Computed values

| Compound | Space group | System | Theory | Remark | Result | observed |
|---|---|---|---|---|---|---|
| MgCdS2 | P3m1 | +3% uniaxial strain along [0001] | PET-OMAD-S+D3(BJ) (machine-learned potential) | - | Tr(κ_L)/3 at 300 K 10.30 W m-1 K-1; κ_L (⊥ c, 300 K) 10.96 W m-1 K-1; c-axis lattice thermal conductivity at 300 K 8.980 W m-1 K-1; κ_l,avg (300 K, no isotope scattering) 10.61 W m-1 K-1 | - |
| delta-TiCu | - | - | DFT-PBEsol | - | product of resistivity and electron mean free path in the ab plane 4.715 10⁻¹⁶ Ω m²; ρ × λ parallel to the c axis 7.116 10⁻¹⁶ Ω m² | - |
| Ag2CuSn | I-4m2 | - | DFT-PBEsol | - | electronic density of states near the Fermi level (within about 0.2 eV) 0.255 states/eV per atom; VRH shear modulus G 24.22 GPa; VRH Young's modulus 67.55 GPa; second-order elastic constant C11 126.9 GPa; second-order elastic constant C12 89.85 GPa; second-order elastic constant C13 99.87 GPa | - |
| rock salt LiCl | - | -3% (110) biaxial strain | DFT (LDA) | - | total energy per atom referenced to zero strain 8.270 meV per atom; average in-plane stress (tensile positive) -3.004 GPa | - |
| 2H-AlN | - | -1% (0001) biaxial strain | DFT-PBEsol | - | a-axis length 3.084 Å; length of lattice vector c 5.018 Å; ρ 3.294 g cm⁻³; average nearest-neighbour interatomic distance 1.881 Å; shortest bond length from N to its first coordination sphere 1.881 Å; maximum distance from N to its first-shell neighbors 1.901 Å | unstrained AlN (P63mc): density 3.3 g/cm³ (ceramic, 99% purity); unstrained AlN (wurtzite, P63mc): a = 3.112, c = 4.981 Å |
| BaH2 | Fm-3m | - | DFT-PBEsol | - | bulk modulus K 31 GPa | - |
| rhombohedral BaTiO3 | R3m | uniaxially strained by +1.5% along [0001] | DFT-PBE | - | conduction-band effective mass 1.06 mₑ | BaTiO3 (P4mm): electron mass 6.5 m_e (n-type) |
| Ti2AlN MAX phase | - | +2.4% (0001) biaxial strain | revPBE | - | calculated E_gap 0.0 eV | unstrained Ti2AlN (MAX phase, P63/mmc): band gap 0 eV (a metal, no gap) |
| CdSnS2 | P3m1 | cell parameters taken from CdZnS2 | DFT-PBEsol | - | average nearest-neighbour interatomic distance 2.379 Å; average nearest-neighbor distance at the 4-coordinate Sn site 2.555 Å | - |
| PbMgSeTe | R3m | - | DFT (LDA) | - | E_form -0.7 eV/atom | - |
| hexagonal close-packed Os | - | at 1.5 GPa | DFT-PBE | - | electronic density of states near the Fermi level (within about 0.2 eV) 0.598 states/eV per atom; average band velocity magnitude at E_F 7.717 10⁵ m/s; directionally averaged bare plasma frequency 8.384 eV; ħω_p,ab 7.901 eV; ω_p ∥ c 9.277 eV; direction-averaged ρλ 5.575 10⁻¹⁶ Ω m² | - |
| TiNiSi | F-43m | - | WC | - | calculated lowest direct band-gap energy E_dir 1.287 eV | - |
| cubic BAs | - | +3% (001) biaxial strain | DFT-PBE | - | hole effective mass (harmonic mean over directions) 0.211 mₑ; total energy per atom referenced to zero strain 21.19 meV per atom; average in-plane stress (tensile positive) 8.069 GPa | - |
| Nb3W3Al2 | R32 | - | DFT-PBEsol | without LO-TO splitting | highest phonon wavenumber at q = 0 (without LO–TO splitting) 323 cm^-1 | - |
| B1 SiC | - | - | RPBE | - | electronic density of states near the Fermi level (within about 0.2 eV) 0.164 states/eV per atom; average band velocity magnitude at E_F 5.304 10⁵ m/s; energy relative to the P63mc (form 1) phase 758.2 meV per atom | - |
| ZrAl2 | P6/mmm | - | PET-OMat-S (machine-learned potential) | - | average volume per atom 18 A^3/atom | - |